Task: estimate the r2SCAN meta-GGA result for MgIr$_5$Zn$_6$ (space group Immm).
Answer: colour CIELAB (L*) 81, colour CIELAB (a*) 1, colour CIELAB (b*) 7 and colour CIELAB (C*) 7

Q: What does HSE06 hybrid DFT give for Cs$_2$LiTiSb$_2$ (space group Ibam)?
A: The computed least direct gap is 1.34 eV and the computed band gap with spin-orbit coupling is 1.34 eV.

Q: What does r2SCAN+U shifted to the HSE06 gap give for Cr$_3$B$_7$O$_{13}$I (space group F$\bar{4}$3c)?
A: The onset of direct absorption at 10 per μm is 5.78 eV, the direct absorption at 589 nm is 0.00 per μm and the efficiency of an ideal solar cell 0.5 μm thick by direct absorption is 0.1 %.

Q: What does r2SCAN+rVV10 give for Zn2Sn2Sb3As (space group C2)?
A: The electron mass (at 19° from a) is 0.024 m_e, the electron mass (along b) is 0.030 m_e and the electron mass (at 19° from the normal to the ab plane) is 0.044 m_e.

Q: What does r2SCAN+rVV10 give for GdO(IO$_3$) (space group Pca2$_1$)?
A: The sizes of spin moments (with spin-orbit coupling, Gd) is 6.81 μB.

Task: estimate the r2SCAN shifted to the HSE06 gap result for AgZnGaS3 (space group Cm).
Answer: computed onset above band gap 0.27 eV, onset of direct absorption at 10 per μm 3.74 eV, direct absorption at 589 nm 0.76 per μm and efficiency of an ideal solar cell 0.5 μm thick by direct absorption 16.6 %

Task: estimate the r2SCAN meta-GGA result for double perovskite Ba$_2$CaTeO$_6$.
Answer: mean Bader charge (Ba) 1.60 e, mean Bader charge (Ca) 1.59 e, mean Bader charge (Te) 3.42 e and mean Bader charge (O) -1.37 e

Q: What does r2SCAN meta-GGA give for Mg$_2$RhSi (space group P6$_3$/mmc)?
A: The resistivity times mean free path along worst axis is 266 ×10⁻¹⁶ Ω m².

Task: estimate the r2SCAN meta-GGA result for La$_3$Ag$_3$Al$_8$ (space group Immm).
Answer: electrons per atom (filled shells, La 5d) 2.4, band centre from the Fermi level (filled shells, La 5d) -2.36 eV, electrons per atom (filled shells, La 4f) 0.1, band centre from the Fermi level (filled shells, La 4f) -1.79 eV, electrons per atom (filled shells, Ag 4d) 9.7 and band centre from the Fermi level (filled shells, Ag 4d) -5.48 eV

Q: What does r2SCAN+rVV10 give for Ba$_3$GeP$_4$ (space group Pnma)?
A: The electron density of states mass is 1.7 m_e, the effective density of conduction states at 300 K is 5.7e+19 per cm³, the distance to the next conduction band is 0.00 eV, the hole mass is 0.72 m_e, the hole density of states mass is 1.2 m_e and the effective density of valence states at 300 K is 3.3e+19 per cm³.

Task: estimate the r2SCAN meta-GGA result for Y$_3$Si$_6$N$_{11}$ (space group P4bm).
Answer: mean Bader basin volume (Y) 13.6 Å³, mean Bader basin volume (Si) 3.1 Å³ and mean Bader basin volume (N) 16.2 Å³

Q: What does r2SCAN meta-GGA give for RbK₂Rh₃F₁₂ (space group R3̄m, rhombohedral)?
A: The volume is 15.9 Å³ per atom.

Q: What does r2SCAN meta-GGA give for ScRhBi (space group F$\bar{4}$3m)?
A: The nearest neighbours (Rh–Bi) is 2.78 Å and the nearest neighbours (Sc–Rh) is 2.78 Å.

Q: What does r2SCAN meta-GGA give for Sc$_2$Ir$_3$Si (space group R$\bar{3}$m)?
A: The resistivity times mean free path along worst axis is 18.3 ×10⁻¹⁶ Ω m².

Q: What does r2SCAN meta-GGA give for HfNiPtGa (space group F$\bar{4}$3m)?
A: The electrons per atom (filled shells, Ga 4s) is 1.2, the band centre from the Fermi level (filled shells, Ga 4s) is -7.68 eV, the electrons per atom (filled shells, Ga 4p) is 2.6 and the band centre from the Fermi level (filled shells, Ga 4p) is -4.00 eV.

Task: estimate the HSE06 hybrid DFT result for RbNaAgH$_3$ (space group P2$_1$/m).
Answer: computed band gap 3.42 eV

Task: estimate the r2SCAN+rVV10 result for C$_7$H$_7$Cl$_2$NO$_2$S (space group P$\bar{1}$).
Answer: mean electron mass 2.00 electron masses

Q: What does r2SCAN meta-GGA give for Y$_3$Co$_2$In$_3$ (space group Amm2)?
A: The mean Bader charge (Y) is 1.52 e, the mean Bader charge (Co) is -1.15 e and the mean Bader charge (In) is -0.76 e.

Q: What does r2SCAN meta-GGA give for Sc$_3$CoAl$_3$Si$_2$ (space group P$\bar{6}$2m)?
A: The electrons per atom (filled shells, Si 3p) is 3.2 and the band centre from the Fermi level (filled shells, Si 3p) is -3.32 eV.

Task: estimate the r2SCAN+rVV10 result for SrIn2P2 (space group P63/mmc).
Answer: computed least direct gap 0.79 eV

Task: estimate the r2SCAN meta-GGA result for C$_{24}$H$_{28}$N$_2$ (space group P$\bar{1}$).
Answer: r2SCAN gap without the coupling 1.67 eV

Task: estimate the r2SCAN meta-GGA result for K$_3$Pd$_2$H$_4$ (space group Cmcm).
Answer: plasma frequency 3.58 eV, rms Fermi velocity 7.09 ×10⁵ m/s, resistivity times mean free path 28.3 ×10⁻¹⁶ Ω m², lowest plasma frequency 2.28 eV, highest plasma frequency 5.17 eV and resistivity times mean free path along best axis 14.3 ×10⁻¹⁶ Ω m²

Task: estimate the r2SCAN+rVV10 result for PaNCl (space group Pmmn).
Answer: electron mass within layers 2.5 m_e, electron density of states mass 4.3 m_e, effective density of conduction states at 300 K 2.3e+20 per cm³, distance to the next conduction band of its spin 0.00 eV, distance to the conduction bottom of the other spin 0.46 eV and hole mass 4.6 m_e

Q: What does r2SCAN+rVV10 give for CH$_4$N$_6$ (space group P2$_1$/c)?
A: The electrons per atom (filled shells, C 2p) is 2.0, the band centre from the valence band top (filled shells, C 2p) is -6.61 eV, the electrons per atom (filled shells, H 1s) is 0.5, the band centre from the valence band top (filled shells, H 1s) is -7.36 eV, the electrons per atom (filled shells, N 2p) is 3.5 and the band centre from the valence band top (filled shells, N 2p) is -4.76 eV.

Task: estimate the r2SCAN+rVV10 result for Mg3Sb2 (space group P-3m1).
Answer: electron mass (in the ab plane) 0.28 m_e and electron mass (along c) 0.22 m_e

Task: estimate the r2SCAN meta-GGA result for Co$_2$Ni$_9$Ir (space group P4/mmm).
Answer: field gradient Vzz (Co) 5.22 ×10²¹ V/m², field gradient's asymmetry (Co) 0.00, quadrupole coupling size (Co) 53.1 MHz and highest NQR line (Co) 11.4 MHz

Q: What does r2SCAN meta-GGA give for Ba3LaTc2O9 (space group P63/mmc)?
A: The volume is 15.5 Å³ per atom.

Q: What does r2SCAN+rVV10 give for Na2SmAcTe4 (space group P2/m)?
A: The mean electron mass is 0.50 electron masses.

Q: What does r2SCAN+rVV10 give for SrLa$_5$Se$_8$ (space group I$\bar{4}$)?
A: The elastic constant (C11) is 119 GPa, the elastic constant (C12) is 37.1 GPa, the elastic constant (C13) is 41.0 GPa, the elastic constant (C33) is 120 GPa, the elastic constant (C44) is 29.3 GPa and the elastic constant (C66) is 26.3 GPa.

Task: estimate the r2SCAN+rVV10 result for Ag3SnTe3 (space group R-3).
Answer: unscreened plasma energy of free electrons 2.22 eV, least unscreened plasma energy over polarisations 1.58 eV, lowest plasmon 13.46 eV, sunlight absorbed by an opaque piece 57 %, daylight through a 10 nm film 24 % and width of hyperbolic range 0.00 eV

Task: estimate the r2SCAN meta-GGA result for Ti$_6$C$_3$O$_2$ (space group C2/m).
Answer: mean Bader basin volume (Ti) 9.8 Å³, mean Bader basin volume (C) 12.7 Å³ and mean Bader basin volume (O) 10.8 Å³

Q: What does r2SCAN+rVV10 give for Rb$_3$CuTe$_2$ (space group R$\bar{3}$c)?
A: The energy above hull is 57 meV/atom, the cohesive energy is 2.84 eV/atom, the density is 3.59 g/cm³ and the formation energy with spin-orbit coupling is -0.894 eV/atom.